Within r2SCAN+rVV10, a bilayer of H-WSTe (S-W-Te from the bottom) on H-WSTe (Te-W-S from the bottom) midway between AbA BaB and AbA CbC stacking (sites lettered from the bottom, anions in capitals) (remark: not checked against measurements) is found to have an energy relative to AbA BaB stacking of 15.32 meV per unit cell and an interlayer spacing between the facing atomic planes of 3.163 Å.

an antiparallel bilayer of H-WTe2 in AbA AcA stacking (sites lettered from the bottom, anions in capitals) was studied in LDA (remark: not checked against measurements), where its energy relative to AbA BaB stacking equals 104.97 meV per unit cell and its interlayer spacing between the facing atomic planes equals 4.153 Å.